Computed values

In5Co2Zr4 in P2/m
functional: PBEsol
shear modulus: 59 GPa
elastic modulus (E): 148 GPa

chalcopyrite MgSiP2
functional: a fit to the RPA's screening (on r2SCAN's bands)
inverse screening length μ: 1.20 Å⁻¹

MgSnB2O6 in R-3
functional: HSE06
minimum vertical separation between the two lowest conduction bands near the CBM (HSE06, up to 5 eV): 2.71 eV

(210) WScSi surface in Pnma
functional: r2SCAN
surface energy per unit area: 2.13 J/m²

TaS4 in P4/mcc
functional: r2SCAN
bulk modulus B_0: 78 GPa

MnAg24Sb7O32 in C2
functional: r2SCAN
bulk modulus B_0: 101 GPa

Mn5Si3-type Zr5Si3 in P63/mcm, interstitial Ga
functional: r2SCAN
M_tot(host cell + one Ga atom) − M_tot(host cell): 0.00 Bohr magnetons

Er4Sb3Se in I4/mmm
functional: r2SCAN+rVV10
remark: 4f levels left out
computed electronic band gap: 0.00 eV